Calculated properties

compound & symmetry & method & result \\
\hline
Mg2Pt9In & P4/mmm & r²SCAN & number of electrons in occupied 5d states per Pt atom 9.0; centre of gravity of the occupied Pt 5d states with respect to the Fermi energy -3.25 eV; number of electrons in occupied 5s states per In atom 1.2; centre of gravity of the occupied In 5s states with respect to the Fermi energy -6.25 eV; number of electrons in occupied 5p states per In atom 2.1; centre of gravity of the occupied In 5p states with respect to the Fermi energy -4.73 eV \\
K5AuP2 & P63/mmc & r2SCAN+rVV10 shifted to the HSE06 gap & ordinary refractive index at 589 nm 2.51; index of refraction along c at a wavelength of 589 nm 4.11 \\
C13H13BrN2O2 & P21 & r2SCAN+rVV10 & electron DOS effective mass 8.0 mₑ; effective density of states in the conduction band at room temperature 5.7e+20 cm⁻³; spacing of the two lowest CBs 0.00 eV; hole effective mass m$_{p}$* 14 mₑ; density-of-states mass m$_{d}$* for holes 7.3 mₑ; VB effective density of states at room temperature 5e+20 cm⁻³ \\
KAg2SbSe4 & I-42m & r2SCAN with spin–orbit coupling & VB spin splitting 0.00 meV; α (VB spin splitting) 0.09 eV Å; energy separation of the spin-split conduction bands 0.00 meV; spin-splitting parameter α of the conduction band 0.05 eV Å \\
SrHg$_{3}$ & P6$_{3}$/mmc & r²SCAN & shear modulus 8.9 GPa; Young's modulus E 24.8 GPa; Poisson coefficient 0.39; density ρ 10.5 g/cm^3; incompressibility K 36.3 GPa; universal anisotropy 0.72 \\
Zr$_{6}$Pd$_{5}$Pt & P-1 & r²SCAN & electronic density of states at the Fermi level N(E$_{F}$) 0.75 per eV per atom \\
MnInCrS$_{4}$ & Imma & r²SCAN & shortest Mn–S bond length 2.40 Å; shortest Cr–S bond length 2.42 Å; shortest In–S bond length 2.59 Å \\
Nb$_{4}$V$_{2}$C$_{3}$As$_{3}$ & C2/c & r²SCAN & largest sphere-integrated spin magnetic moment 0.62 μB \\
LiMnNp$_{2}$O$_{8}$ & Cmmm & r²SCAN & hole mass along the a-axis 2.0 mₑ \\
Mg$_{3}$Ni$_{2}$Sn$_{2}$ & R-3m & r²SCAN & elastic stiffness C11 151 GPa; elastic stiffness C12 92.6 GPa; elastic stiffness C13 45.8 GPa; elastic stiffness C33 83.1 GPa; elastic stiffness C44 30.8 GPa; elastic stiffness C14 -9.3 GPa \\
Sr$_{4}$CaAl$_{9}$ & R-3m & r²SCAN & σ$_{abs}$/V for a small spherical nanoparticle in water at λ = 400–700 nm 14 μm²/μm³; σ$_{abs}$/V for a small spherical nanoparticle in water at λ = 700–1350 nm 5.6 μm²/μm³ \\
Yb5CuSn3 & P63/mcm & r²SCAN & average Bader charge of Yb 1.32 e; average Bader charge of Cu -1.09 e; average Bader charge of Sn -1.84 e \\